Task: estimate the G0W0 from r2SCAN (with r2SCAN's spin-orbit coupling added) result for Ca3Se4Sn [R-3m].
Answer: calculated direct QP gap (G₀W₀+SOC) 2.42 eV and calculated G0W0+SOC direct–fundamental gap difference 0.00 eV

Task: estimate the G0W0 from r2SCAN (with r2SCAN's spin-orbit coupling added) result for La2STe2 [Cmc2_1].
Answer: calculated direct QP gap (G₀W₀+SOC) 2.23 eV and calculated G0W0+SOC direct–fundamental gap difference 0.11 eV

Task: estimate the G0W0 from r2SCAN (with r2SCAN's spin-orbit coupling added) result for spinel cadmium gallate [Fd-3m].
Answer: calculated direct QP gap (G₀W₀+SOC) 3.93 eV and calculated G0W0+SOC direct–fundamental gap difference 0.12 eV

Q: What does G0W0 from r2SCAN (with r2SCAN's spin-orbit coupling added) give for NbO6SbTi [Pna2_1]?
A: The calculated direct QP gap (G₀W₀+SOC) is 3.67 eV and the calculated G0W0+SOC direct–fundamental gap difference is 0.12 eV.

Task: estimate the G0W0 from r2SCAN (with r2SCAN's spin-orbit coupling added) result for CsZnP [P63/mmc].
Answer: calculated direct QP gap (G₀W₀+SOC) 1.66 eV and calculated G0W0+SOC direct–fundamental gap difference 0.32 eV

Task: estimate the G0W0 from r2SCAN (with r2SCAN's spin-orbit coupling added) result for magnesium indium sulfide [P4_122].
Answer: calculated direct QP gap (G₀W₀+SOC) 2.51 eV and calculated G0W0+SOC direct–fundamental gap difference 0.11 eV

Task: estimate the G0W0 from r2SCAN (with r2SCAN's spin-orbit coupling added) result for HgCdO2 [C2/m].
Answer: calculated direct QP gap (G₀W₀+SOC) 2.14 eV and calculated G0W0+SOC direct–fundamental gap difference 0.02 eV

Q: What does G0W0 from r2SCAN (with r2SCAN's spin-orbit coupling added) give for LaTaN3 [P21/c]?
A: The calculated direct QP gap (G₀W₀+SOC) is 1.41 eV and the calculated G0W0+SOC direct–fundamental gap difference is 0.18 eV.

Q: What does G0W0 from r2SCAN (with r2SCAN's spin-orbit coupling added) give for B2BaS4 [Cc]?
A: The calculated direct QP gap (G₀W₀+SOC) is 4.34 eV and the calculated G0W0+SOC direct–fundamental gap difference is 0.08 eV.

Q: What does G0W0 from r2SCAN (with r2SCAN's spin-orbit coupling added) give for BiAl(BO3)2 [C2]?
A: The calculated direct QP gap (G₀W₀+SOC) is 6.68 eV and the calculated G0W0+SOC direct–fundamental gap difference is 0.24 eV.

Task: estimate the G0W0 from r2SCAN (with r2SCAN's spin-orbit coupling added) result for Hg2MgTe3 [Cc].
Answer: calculated direct QP gap (G₀W₀+SOC) 0.96 eV and calculated G0W0+SOC direct–fundamental gap difference 0.00 eV

Task: estimate the G0W0 from r2SCAN (with r2SCAN's spin-orbit coupling added) result for Ag2In2GeSe6 [Cc].
Answer: calculated direct QP gap (G₀W₀+SOC) 1.49 eV and calculated G0W0+SOC direct–fundamental gap difference 0.00 eV

Task: estimate the G0W0 from r2SCAN (with r2SCAN's spin-orbit coupling added) result for AgAl5S8 [F-43m].
Answer: calculated direct QP gap (G₀W₀+SOC) 2.91 eV and calculated G0W0+SOC direct–fundamental gap difference 0.05 eV

Q: What does G0W0 from r2SCAN (with r2SCAN's spin-orbit coupling added) give for ordered Mg0.25Cd0.25Zn0.5Se [I-42m]?
A: The calculated direct QP gap (G₀W₀+SOC) is 2.70 eV and the calculated G0W0+SOC direct–fundamental gap difference is 0.00 eV.

Q: What does G0W0 from r2SCAN (with r2SCAN's spin-orbit coupling added) give for Cd4BeTe5 [I-4]?
A: The calculated direct QP gap (G₀W₀+SOC) is 1.96 eV and the calculated G0W0+SOC direct–fundamental gap difference is 0.00 eV.

Q: What does G0W0 from r2SCAN (with r2SCAN's spin-orbit coupling added) give for La2PbSe4 [I-42d]?
A: The calculated direct QP gap (G₀W₀+SOC) is 2.24 eV and the calculated G0W0+SOC direct–fundamental gap difference is 0.00 eV.